First-principles data

crystal & symmetry & system & method & remark & result \\
\hline
hafnia & Pca2$_1$ & titanium incorporated on the hafnium sublattice paired with scandium incorporated on the hafnium sublattice & hybrid DFT (HSE06) & - & binding energy of the complex for Sc$_{\mathrm{Hf}}^{×}$ + Ti$_{\mathrm{Hf}}^{×}$ → (Sc$_{\mathrm{Hf}}$-Ti$_{\mathrm{Hf}}$)$^{×}$ (energy released on pairing) 0.11 eV; binding energy of the complex for Sc$_{\mathrm{Hf}}$′ + Ti$_{\mathrm{Hf}}^{×}$ → (Sc$_{\mathrm{Hf}}$-Ti$_{\mathrm{Hf}}$)′ (energy released on pairing) 0.10 eV; binding energy of the complex for Sc$_{\mathrm{Hf}}$′ + Ti$_{\mathrm{Hf}}$′ → (Sc$_{\mathrm{Hf}}$-Ti$_{\mathrm{Hf}}$)′′ (energy released on pairing) -0.12 eV; binding energy of the complex for Sc$_{\mathrm{Hf}}$′ + Ti$_{\mathrm{Hf}}$′′ → (Sc$_{\mathrm{Hf}}$-Ti$_{\mathrm{Hf}}$)′′′ (energy released on pairing) -0.34 eV \\
Ra2 Se3 Sr1 & P-3m1 & strontium interstitial & r²SCAN+rVV10 with HSE06 band edges & - & ε(+2/+1) − E$_v$ 2.70 eV; E$_c$ − ε(+2/+1) 0.26 eV; ε(+1/0) − E$_v$ 2.92 eV; E$_c$ − ε(+1/0) 0.04 eV \\
ZrAl3-type Pd$_3$In (114) & I4/mmm & Pd$_3$In termination above Pd$_3$In & DFT (r2SCAN) & - & shift of the outer Pd atoms toward the vacuum, relative to the slab midplane -0.05 angstrom; shift of the outer In atoms toward the vacuum, relative to the slab midplane 0.02 angstrom \\
La3 N1 Zn1 (01-12) & R-3c & LaZn termination above La and, on the other side, La termination above N & r²SCAN+rVV10 & - & average surface formation energy 0.99 J/m^2; half the trace of the mean surface stress tensor (tensile positive) 1.0 N/m \\
aluminum nitride & - & silicon incorporated on the aluminum sublattice paired with hafnium incorporated on the aluminum sublattice & hybrid DFT (HSE06) & - & total magnetic moment in charge state +2 0 μB; total magnetic moment in charge state +1 1 μB; total magnetic moment in charge state 0 0 μB; total magnetic moment in charge state -1 1 μB \\
wurtzite InP & P63mc & P vacancy & DD-RSH-CAM & further charges may be stable & ε(+3/+1) − E$_v$ 0.10 eV; E$_c$ − ε(+3/+1) 1.44 eV; ε(+1/-1) − E$_v$ 1.07 eV; E$_c$ − ε(+1/-1) 0.47 eV \\
Ca1 Cu1 O12 P4 (11-1) & C2/c & O (out of PO) termination above a half-occupied layer of P, 3 O, P (out of PO) and O, from the bulk band edges & hybrid DFT (HSE06) & - & electron affinity (EA) 5.90 eV \\
θ-aluminum oxide & C2/m & aluminum-vacancy-assisted migration of aluminum-site yttrium, q=-3 & hybrid DFT (HSE06) & - & barrier to migration in the [0 1 0] direction 2.98 eV \\
Zn2SnSiP4 & I-4 & V on Sn's site & hybrid DFT (HSE06) & - & ε(0/-1) − E$_v$ 0.48 eV; E$_c$ − ε(0/-1) 1.47 eV \\
rutile titanium dioxide & - & interstitial hydrogen paired with magnesium incorporated on the titanium sublattice & hybrid DFT (HSE06) & sensitive to the host's soft mode & binding energy of the complex for Mg$_{\mathrm{Ti}}$′′ + H$_{\mathrm{i}}^{•}$ → (Mg$_{\mathrm{Ti}}$-H$_{\mathrm{i}}$)′ (energy released on pairing) 0.09 eV \\
calcium pyrotantalate & C2/m & calcium vacancy & hybrid DFT (HSE06) & - & ε(+4/+3) − E$_v$ 0.26 eV; E$_c$ − ε(+4/+3) 5.99 eV \\
BiIn2GaS6 & P21/m & Sn on Bi's site & r²SCAN+rVV10 with HSE06 band edges & - & spectral width of the emission at T = 300 K (e⁻ capture, initial q = 0) 0.36 eV \\
calcium thiocyanate & C2/c & phosphorus incorporated on the sulfur sublattice & hybrid DFT (HSE06) & - & ε(+3/+2) − E$_v$ 0.25 eV; E$_c$ − ε(+3/+2) 4.35 eV; ε(+2/+1) − E$_v$ 0.36 eV; E$_c$ − ε(+2/+1) 4.24 eV; ε(+1/0) − E$_v$ 1.31 eV; E$_c$ − ε(+1/0) 3.29 eV \\
B4 Ti3 (011) & Immm & a half-occupied layer of Ti termination above Ti and B & DFT (r2SCAN) & - & surface energy σ 3.83 J/m^2 \\
Ca2 O10 Si2 Sn1 Ti1 & P-1 & fluorine incorporated on the oxygen sublattice, site 2i at 0.27 0.39 0.6, in the growth that favours it most & r²SCAN with HSE06 band edges & further charges may be stable & defect formation enthalpy with the Fermi energy at midgap 0.39 eV \\
2H-tungsten diselenide & - & interstitial hydrogen paired with the tungsten vacancy & hybrid DFT (HSE06) & shallow levels aren't counted & maximum stable charge 1 e; lowest stable net charge -2 e \\
Mg6 O8 Zr1 & Fm-3m & fluorine incorporated on the oxygen sublattice, site 24e at 0.24 0 0, in the growth that favours it most & r²SCAN with HSE06 band edges & further charges may be stable; The perfect crystal gains by a distortion that a defect or a carrier set off in another calculation, so it is probably unstable at 0 K, and these numbers are for the undistorted form & defect formation energy of the +1 charge state for E$_F$ at the valence band edge -3.73 eV; defect formation energy of the 0 charge state for E$_F$ at the valence band edge 1.06 eV; defect formation energy of the -1 charge state for E$_F$ at the valence band edge 8.20 eV \\
As4 Ca3 Ge2 (100) & P2$_1$/c & Ca (out of CaGe) termination above a half-occupied layer of As, As, Ge (out of CaGe) and 2 Ca, from the bulk band edges & DFT (r2SCAN) & - & ionization potential 3.31 eV \\
YAP (yttrium orthoaluminate) & - & (110) facet, O termination above a half-occupied layer of O and Y, from the bulk band edges & DFT (r2SCAN) & - & ionization potential 7.00 eV \\
Lu2SiO5 & P21/c & (100) surface, ending in O over LuO, from the bulk band edges & hybrid DFT (HSE06) & - & electron affinity (EA) 0.87 eV \\
monoclinic zirconium dioxide & P2$_1$/c & magnesium incorporated on the zirconium sublattice paired with carbon incorporated on the oxygen sublattice & hybrid DFT (HSE06) & - & binding energy of the complex for Fermi energy at mid-gap (energy released on pairing) 3.26 eV; binding energy of the complex for Fermi energy at the conduction band edge (energy released on pairing) -1.26 eV; binding energy of the complex for neutral defects (energy released on pairing) 4.93 eV \\
Bi2 Cr1 In1 O6 (010) & P2$_1$/c & O termination above O and BiO, from the bulk band edges & r²SCAN+U & - & ionization potential 5.42 eV \\
Cu2Al2Te3Se & C2 & (001) surface, ending in Te over Al, from the bulk band edges & hybrid DFT (HSE06) & - & ionization potential 5.55 eV \\
As2 In1 K2 Li1 & Cmce & indium-on-lithium antisite defect & hybrid DFT (HSE06) & further charges may be stable & ε(+2/+1) − E$_v$ 1.26 eV; E$_c$ − ε(+2/+1) 0.16 eV; ε(+1/0) − E$_v$ 1.39 eV; E$_c$ − ε(+1/0) 0.02 eV \\
monoclinic Dy2O3 & C2/m & interstitial Dy, in the growth that favours it most & r²SCAN with HSE06 band edges & further charges may be stable & defect formation enthalpy with the Fermi energy at midgap -0.54 eV \\
Cu3GaAl2Se6 & C2 & Cu on Ga's site & r²SCAN with HSE06 band edges & - & number of unpaired electrons in the 0 charge state 2; number of unpaired electrons in the -1 charge state 1; number of unpaired electrons in the -2 charge state 0.00 \\
AsTeSe & C2/m & (11-2) surface, ending in AsTeSe over AsTeSe & r²SCAN+rVV10 & - & shift of the outer Se atoms toward the vacuum, relative to the slab midplane -0.04 angstrom; shift of the outer As atoms toward the vacuum, relative to the slab midplane -0.23 angstrom; shift of the outer Te atoms toward the vacuum, relative to the slab midplane 0.01 angstrom \\
Bi3 La1 Se6 & P2$_1$/m & nitrogen incorporated on the selenium sublattice, site 2e at 0.97 0.25 0.11 & r²SCAN+rVV10 with HSE06 band edges & further charges may be stable & number of unpaired electrons in the +2 charge state 1; number of unpaired electrons in the -1 charge state 0.00 \\
spinel CoRh$_2$S$_4$ (100) & - & 2 S termination above 2 Rh, from the bulk band edges & DFT (r2SCAN) & - & electron affinity (EA) 5.32 eV \\
Al2 S1 Se3 Zn1 (001) & P1 & a half-occupied layer of Al termination above 2 Se, from the bulk band edges & hybrid DFT (HSE06) & - & electron affinity (EA) 3.49 eV \\
β-gallium(III) oxide & - & magnesium incorporated on the gallium sublattice paired with chlorine incorporated on the oxygen sublattice & hybrid DFT (HSE06) & - & total magnetic moment in charge state +1 1 μB; total magnetic moment in charge state 0 0 μB \\
La3PdAl3Ge2 & P-62m & (10-10) surface, ending in La over Ge & DFT (r2SCAN) & - & electron work function 2.46 eV \\